RbC3 (space group P-3m1) | r²SCAN | formation energy from the elements -0.03 eV per atom
Ba2UO2Br2F4 (space group C2/m, monoclinic) | r²SCAN | formation energy from the elements -3.41 eV per atom